Computed values

cubic ZnS, Al-vacancy pair (Al(Zn)–v(S)), charge -1 | DFT-r2SCAN (remark: such values missed their lab check, which had only other elements) | S 2p binding-energy shift from the defect-free crystal in the initial-state approximation (average of 2 atoms 4.1 Å from the defect center): -0.52 eV | initial-state S 2p core-level shift ΔE_B with respect to the perfect crystal for the atom at 4.4 Å from the defect centre: -0.79 eV | S 2p binding-energy shift from the defect-free crystal in the initial-state approximation (average of 2 atoms 4.8 Å from the defect center): -0.64 eV | initial-state Zn 2p core-level shift ΔE_B with respect to the perfect crystal for the atom at 5.3 Å from the defect centre: -0.52 eV